Computed values

| formula | case | functional | remark | core-level Al 2p3/2 binding energy (from the vacuum level of the adsorbate-free surface, calibrated to one measured line) [eV] |
|---|---|---|---|---|
| amorphous Al$_2$O$_3$ with 7.2 OH groups/nm² | surface Al atom (bonded to 5 O, and to S of the adsorbate; 2.0 Å below the adsorbate-free surface's top heavy atom) beside intact adsorbed MeSH, coverage 0.90 × 10¹⁴ cm⁻² | HSE06 ΔSCF on r2SCAN+rVV10 geometries | its lab check passed, but had no case like this; one small patch, and a learned potential made the glass; the surface is metastable, as it has a lower form; its calibration, in a metal, may not carry over | 79.80 |